Calculated properties

- UZr3C4 [P2/c], (10-1) surface: r2SCAN (remark: on (10−1), with the saddle 0.06 eV below the gas) barrier to splitting gaseous NH3 in r2SCAN 0.00 eV
- GaY4Te3 (121) surface [P2/c]: r2SCAN (remark: on (121), with the saddle 0.15 eV below the gas) barrier to splitting gaseous NH3 in r2SCAN 0.00 eV
- Ga2YSrAs3 (11-20) surface [P3m1]: r2SCAN (remark: on (11−20), with the saddle 0.45 eV below the gas) barrier to splitting gaseous NH3 in r2SCAN 0.00 eV
- Ga6Cu6Y (001) surface [Immm]: r2SCAN (remark: on the YCu2Ga2 side of (001), with the saddle 0.07 eV below the gas) barrier to splitting gaseous NH3 in r2SCAN 0.00 eV
- Ba4GeO3 (101) surface [P2_1/m]: r2SCAN (remark: on (101), with the saddle 0.36 eV below the gas) barrier to splitting gaseous NH3 in r2SCAN 0.00 eV
- AuNi4Ho (111) surface [F-43m]: r2SCAN (remark: on the Ni side of (111), with the saddle 0.03 eV below the gas) barrier to splitting gaseous NH3 in r2SCAN 0.00 eV
- Al9Ga7SiAs15 (10-11) surface [R3m]: r2SCAN (remark: on the Ga2Al2SiAs3 side of (10−11), with the saddle 0.61 eV below the gas) barrier to splitting gaseous NH3 in r2SCAN 0.00 eV
- Hf3UC4 (201) surface [Cmmm]: r2SCAN (remark: on (201), with the saddle 0.09 eV below the gas) barrier to splitting gaseous NH3 in r2SCAN 0.00 eV
- Fe3Al3Si2 [P1], (010) surface: r2SCAN (remark: on the Al side of (010), with the saddle 0.03 eV below the gas) barrier to splitting gaseous NH3 in r2SCAN 0.00 eV
- MgMnSi [P4/nmm], (001) surface: r2SCAN (remark: on (001), N next to Mg, H to Si) barrier to splitting gaseous NH3 in r2SCAN 0.12 eV, barrier to splitting adsorbed NH3 in r2SCAN 1.13 eV, transition-state energy for splitting NH3 in r2SCAN 0.12 eV, energy of NH3's fragments side by side in r2SCAN -0.15 eV
- HfGe (010) surface [Cmcm]: r2SCAN (remark: on (010), nearest to Ge and Hf) barrier to splitting gaseous NH3 in r2SCAN 0.38 eV, barrier to splitting adsorbed NH3 in r2SCAN 1.41 eV, transition-state energy for splitting NH3 in r2SCAN 0.38 eV, energy of NH3's fragments side by side in r2SCAN -0.04 eV
- BiSnLa4ON (120) surface [Pmn2_1]: r2SCAN (remark: on (120), with the saddle 0.16 eV below the gas) barrier to splitting gaseous NH3 in r2SCAN 0.00 eV
- GaZnCa2 (011) surface [Pmc2_1]: r2SCAN (remark: on the second side of (011), with the saddle 0.11 eV below the gas) barrier to splitting gaseous NH3 in r2SCAN 0.00 eV
- AlHgCa2 (110) surface [Fm-3m]: r2SCAN (remark: on (110), N next to Ca, H to Al and Ca) barrier to splitting gaseous NH3 in r2SCAN 0.16 eV, barrier to splitting adsorbed NH3 in r2SCAN 0.95 eV, transition-state energy for splitting NH3 in r2SCAN 0.16 eV, energy of NH3's fragments side by side in r2SCAN -1.26 eV
- PbCa4Sr2SiO2 (100) surface [I4/mmm]: r2SCAN (remark: on (100), with the saddle 0.45 eV below the gas) barrier to splitting gaseous NH3 in r2SCAN 0.00 eV
- HfTi3C4 [R-3m], (01-18) surface: r2SCAN (remark: on (01−18), with the saddle 0.04 eV below the gas) barrier to splitting gaseous NH3 in r2SCAN 0.00 eV
- Sm2HfN3 [P21/m], (101) surface: r2SCAN (remark: on (101)) barrier to splitting gaseous NH3 in r2SCAN 0.00 eV
- TiSrN2 (001) surface [P4/nmm]: r2SCAN (remark: on (001), with the saddle 0.40 eV below the gas) barrier to splitting gaseous NH3 in r2SCAN 0.00 eV
- Ba2CBi (010) surface [Cc]: r2SCAN (remark: on (010), N next to Ba, H to Ba and C) barrier to splitting gaseous NH3 in r2SCAN 0.12 eV, barrier to splitting adsorbed NH3 in r2SCAN 0.87 eV, transition-state energy for splitting NH3 in r2SCAN 0.12 eV
- PbCa6SiO2 (110) surface [Fm-3m]: r2SCAN (remark: on (110), with the saddle 0.41 eV below the gas) barrier to splitting gaseous NH3 in r2SCAN 0.00 eV
- Y5SiSe4 [Immm], (010) surface: r2SCAN (remark: on (010), N next to Y, H to Si and Y) barrier to splitting gaseous NH3 in r2SCAN 0.09 eV, barrier to splitting adsorbed NH3 in r2SCAN 1.07 eV, transition-state energy for splitting NH3 in r2SCAN 0.09 eV, energy of NH3's fragments side by side in r2SCAN -0.46 eV
- Al12Ba3Se20 (010) surface [Pmn2_1]: r2SCAN (remark: on (010), with the saddle 0.45 eV below the gas) barrier to splitting gaseous NH3 in r2SCAN 0.00 eV
- Ba6ZnSnO2 [Imm2], (010) surface: r2SCAN (remark: on (010), with the saddle 0.29 eV below the gas) barrier to splitting gaseous NH3 in r2SCAN 0.00 eV
- La24OTe45I [Cm], (001) surface: r2SCAN (remark: on the OTe10I side of (001), with the saddle 0.56 eV below the gas) barrier to splitting gaseous NH3 in r2SCAN 0.00 eV